Simulation summary

According to HSE06 + spin-orbit coupling, hole-type charge carriers in titanium niobate (Cm) (remark: The holes are so heavy that they may hop rather than move in bands, which the calculation assumes) has a S at carrier concentration 1e+18 cm⁻³ and T = 300 K of 780 uV/K, a S at carrier concentration 1e+19 cm⁻³ and T = 300 K of 582 uV/K, a S at carrier concentration 1e+20 cm⁻³ and T = 300 K of 382 uV/K and a S at carrier concentration 1e+21 cm⁻³ and T = 300 K of 170 uV/K.

According to r2SCAN + spin-orbit coupling, hole-type charge carriers in Bi4Se5S (C2/m) (remark: The undoped crystal's own electrons and holes change the coefficient by 10 μV/K or more up to 10²⁰ per cm³ at 300 K, up to 10²¹ at 600 K and up to 10²¹ at 900 K, and the second set's often at heavier doping and lower temperature too. Those values, of which some even have their sign reversed, hang on the overlap, and on giving electrons and holes the same relaxation time. r2SCAN can close a real gap. HSE06 gives these bands a gap of 0.07 eV) has a S at carrier concentration 1e+18 cm⁻³ and T = 300 K of -24 uV/K, a S at carrier concentration 1e+19 cm⁻³ and T = 300 K of -9 uV/K, a S at carrier concentration 1e+20 cm⁻³ and T = 300 K of 89 uV/K and a S at carrier concentration 1e+21 cm⁻³ and T = 300 K of 62 uV/K.

According to r2SCAN + spin-orbit coupling, electron transport in BaAgSF (P4/nmm) has a S at carrier concentration 1e+18 cm⁻³ and T = 300 K of -383 uV/K, a S at carrier concentration 1e+19 cm⁻³ and T = 300 K of -195 uV/K and a S at carrier concentration 1e+20 cm⁻³ and T = 300 K of -61 uV/K.

According to r2SCAN + spin-orbit coupling, hole-type charge carriers in matlockite-type barium hydride chloride has a S at carrier concentration 1e+18 cm⁻³ and T = 300 K of 664 uV/K, a S at carrier concentration 1e+19 cm⁻³ and T = 300 K of 466 uV/K, a S at carrier concentration 1e+20 cm⁻³ and T = 300 K of 271 uV/K and a S at carrier concentration 1e+21 cm⁻³ and T = 300 K of 101 uV/K.

According to r2SCAN + spin-orbit coupling, hole-type charge carriers in K2NiF4-type dicalcium germanate has a S at carrier concentration 1e+18 cm⁻³ and T = 300 K of 629 uV/K, a S at carrier concentration 1e+19 cm⁻³ and T = 300 K of 431 uV/K, a S at carrier concentration 1e+20 cm⁻³ and T = 300 K of 238 uV/K and a S at carrier concentration 1e+21 cm⁻³ and T = 300 K of 84 uV/K.

According to r2SCAN + spin-orbit coupling, hole-type charge carriers in PtAlTaO6 (P42nm) has a S at carrier concentration 1e+18 cm⁻³ and T = 300 K of 756 uV/K, a S at carrier concentration 1e+19 cm⁻³ and T = 300 K of 557 uV/K, a S at carrier concentration 1e+20 cm⁻³ and T = 300 K of 358 uV/K and a S at carrier concentration 1e+21 cm⁻³ and T = 300 K of 156 uV/K.

At the HSE06 + spin-orbit coupling level, electron transport in calcium carbonate (P321) shows a S at carrier concentration 1e+18 cm⁻³ and T = 300 K of -556 uV/K, a S at carrier concentration 1e+19 cm⁻³ and T = 300 K of -359 uV/K, a S at carrier concentration 1e+20 cm⁻³ and T = 300 K of -176 uV/K and a S at carrier concentration 1e+21 cm⁻³ and T = 300 K of -68 uV/K.

At the r2SCAN + spin-orbit coupling level, electron transport in BaZnAsF (P4/nmm) (remark: The undoped crystal's own electrons and holes change the coefficient by 10 μV/K or more up to 10¹⁸ per cm³ at 600 K and up to 10¹⁹ at 900 K, and the second set's often at heavier doping and lower temperature too. Those values hang on the gap, and on giving electrons and holes the same relaxation time. r2SCAN usually makes a gap too narrow. HSE06 gives these bands a gap of 0.91 eV) shows a S at carrier concentration 1e+18 cm⁻³ and T = 300 K of -378 uV/K, a S at carrier concentration 1e+19 cm⁻³ and T = 300 K of -192 uV/K and a S at carrier concentration 1e+20 cm⁻³ and T = 300 K of -49 uV/K.

According to r2SCAN + spin-orbit coupling, hole-type charge carriers in Bi4Ta2O11 (P-1) (remark: The holes are so heavy that they may hop rather than move in bands, which the calculation assumes) has a S at carrier concentration 1e+18 cm⁻³ and T = 300 K of 707 uV/K, a S at carrier concentration 1e+19 cm⁻³ and T = 300 K of 508 uV/K, a S at carrier concentration 1e+20 cm⁻³ and T = 300 K of 310 uV/K and a S at carrier concentration 1e+21 cm⁻³ and T = 300 K of 114 uV/K.

According to r2SCAN + spin-orbit coupling, electrons in KCaP3O9 (P-6c2) has a S at carrier concentration 1e+18 cm⁻³ and T = 300 K of -414 uV/K, a S at carrier concentration 1e+19 cm⁻³ and T = 300 K of -222 uV/K and a S at carrier concentration 1e+20 cm⁻³ and T = 300 K of -73 uV/K.

At the HSE06 + spin-orbit coupling level, hole-type charge carriers in Zn4Si2O7(OH)2·H2O (Imm2) shows a S at carrier concentration 1e+18 cm⁻³ and T = 300 K of 758 uV/K, a S at carrier concentration 1e+19 cm⁻³ and T = 300 K of 560 uV/K, a S at carrier concentration 1e+20 cm⁻³ and T = 300 K of 363 uV/K and a S at carrier concentration 1e+21 cm⁻³ and T = 300 K of 171 uV/K.

According to HSE06 + spin-orbit coupling, electron transport in trilithium arsenide (P63/mmc) has a S at carrier concentration 1e+18 cm⁻³ and T = 300 K of -394 uV/K, a S at carrier concentration 1e+19 cm⁻³ and T = 300 K of -204 uV/K and a S at carrier concentration 1e+20 cm⁻³ and T = 300 K of -64 uV/K.

According to HSE06 + spin-orbit coupling, hole-type charge carriers in Ba2NBr (R-3m) has a S at carrier concentration 1e+18 cm⁻³ and T = 300 K of 689 uV/K, a S at carrier concentration 1e+19 cm⁻³ and T = 300 K of 491 uV/K, a S at carrier concentration 1e+20 cm⁻³ and T = 300 K of 296 uV/K and a S at carrier concentration 1e+21 cm⁻³ and T = 300 K of 123 uV/K.

According to r2SCAN + spin-orbit coupling, hole-type charge carriers in Sr2GaGeN (P21/m) (remark: The undoped crystal's own electrons and holes change the coefficient by 10 μV/K or more up to 10¹⁸ per cm³ at 300 K, up to 10¹⁹ at 600 K and up to 10²⁰ at 900 K, and the second set's often at heavier doping and lower temperature too. Those values hang on the gap, and on giving electrons and holes the same relaxation time. r2SCAN usually makes a gap too narrow. HSE06 gives these bands a gap of 0.50 eV) has a S at carrier concentration 1e+18 cm⁻³ and T = 300 K of 372 uV/K, a S at carrier concentration 1e+19 cm⁻³ and T = 300 K of 230 uV/K, a S at carrier concentration 1e+20 cm⁻³ and T = 300 K of 88 uV/K and a S at carrier concentration 1e+21 cm⁻³ and T = 300 K of 15 uV/K.

According to r2SCAN + spin-orbit coupling, electron transport in NaSmTe2 (R-3m) (remark: The undoped crystal's own electrons and holes change the coefficient by 10 μV/K or more up to 10¹⁸ per cm³ at 900 K, and the second set's often at heavier doping and lower temperature too. Those values hang on the gap, and on giving electrons and holes the same relaxation time. r2SCAN usually makes a gap too narrow. In the DFT code and without spin-orbit coupling, HSE06 gives these bands a gap of 1.72 eV) has a S at carrier concentration 1e+18 cm⁻³ and T = 300 K of -515 uV/K, a S at carrier concentration 1e+19 cm⁻³ and T = 300 K of -318 uV/K, a S at carrier concentration 1e+20 cm⁻³ and T = 300 K of -140 uV/K and a S at carrier concentration 1e+21 cm⁻³ and T = 300 K of -38 uV/K.

According to HSE06 + spin-orbit coupling, electron transport in BaSrZnP2 (Cmc21) has a S at carrier concentration 1e+18 cm⁻³ and T = 300 K of -396 uV/K, a S at carrier concentration 1e+19 cm⁻³ and T = 300 K of -207 uV/K and a S at carrier concentration 1e+20 cm⁻³ and T = 300 K of -70 uV/K.

At the r2SCAN + spin-orbit coupling level, electron transport in 6H-Ba4Ta2O9 (P63/m) shows a S at carrier concentration 1e+18 cm⁻³ and T = 300 K of -615 uV/K, a S at carrier concentration 1e+19 cm⁻³ and T = 300 K of -417 uV/K, a S at carrier concentration 1e+20 cm⁻³ and T = 300 K of -224 uV/K and a S at carrier concentration 1e+21 cm⁻³ and T = 300 K of -62 uV/K.

According to HSE06 + spin-orbit coupling, electron transport in Ba(ClO3)2·H2O (C2/c) has a S at carrier concentration 1e+18 cm⁻³ and T = 300 K of -692 uV/K, a S at carrier concentration 1e+19 cm⁻³ and T = 300 K of -494 uV/K, a S at carrier concentration 1e+20 cm⁻³ and T = 300 K of -299 uV/K and a S at carrier concentration 1e+21 cm⁻³ and T = 300 K of -117 uV/K.

At the HSE06 + spin-orbit coupling level, hole-type charge carriers in Ba4SrO5 (I4/m) shows a S at carrier concentration 1e+18 cm⁻³ and T = 300 K of 609 uV/K, a S at carrier concentration 1e+19 cm⁻³ and T = 300 K of 412 uV/K, a S at carrier concentration 1e+20 cm⁻³ and T = 300 K of 226 uV/K and a S at carrier concentration 1e+21 cm⁻³ and T = 300 K of 97 uV/K.

At the HSE06 + spin-orbit coupling level, hole-type charge carriers in ZnGaAlTe2Se2 (P1) shows a S at carrier concentration 1e+18 cm⁻³ and T = 300 K of 443 uV/K, a S at carrier concentration 1e+19 cm⁻³ and T = 300 K of 253 uV/K, a S at carrier concentration 1e+20 cm⁻³ and T = 300 K of 105 uV/K and a S at carrier concentration 1e+21 cm⁻³ and T = 300 K of 49 uV/K.

According to r2SCAN + spin-orbit coupling, electron transport in LaY2ScSe6 (R3) has a S at carrier concentration 1e+18 cm⁻³ and T = 300 K of -681 uV/K, a S at carrier concentration 1e+19 cm⁻³ and T = 300 K of -483 uV/K, a S at carrier concentration 1e+20 cm⁻³ and T = 300 K of -288 uV/K and a S at carrier concentration 1e+21 cm⁻³ and T = 300 K of -113 uV/K.

According to HSE06 + spin-orbit coupling, electrons in V2Mo2O11 (R-3m) has a S at carrier concentration 1e+18 cm⁻³ and T = 300 K of -519 uV/K, a S at carrier concentration 1e+19 cm⁻³ and T = 300 K of -326 uV/K, a S at carrier concentration 1e+20 cm⁻³ and T = 300 K of -159 uV/K and a S at carrier concentration 1e+21 cm⁻³ and T = 300 K of -76 uV/K.

According to r2SCAN + spin-orbit coupling, electron transport in AgBiMo4O14 (I4) has a S at carrier concentration 1e+18 cm⁻³ and T = 300 K of -647 uV/K, a S at carrier concentration 1e+19 cm⁻³ and T = 300 K of -449 uV/K, a S at carrier concentration 1e+20 cm⁻³ and T = 300 K of -253 uV/K and a S at carrier concentration 1e+21 cm⁻³ and T = 300 K of -77 uV/K.

At the r2SCAN + spin-orbit coupling level, electron transport in yttrium sulphate (R-3c) (remark: The electrons are so heavy that they may hop rather than move in bands, which the calculation assumes) shows a S at carrier concentration 1e+18 cm⁻³ and T = 300 K of -733 uV/K, a S at carrier concentration 1e+19 cm⁻³ and T = 300 K of -535 uV/K, a S at carrier concentration 1e+20 cm⁻³ and T = 300 K of -337 uV/K and a S at carrier concentration 1e+21 cm⁻³ and T = 300 K of -145 uV/K.